PBEsol run on ordered Sn₀.₇₅Si₀.₂₅O₂ [R3̄], +0.5% isotropic strain within the (0001) plane finished: ε_zz (z normal to the (0001) plane) = -0.259 %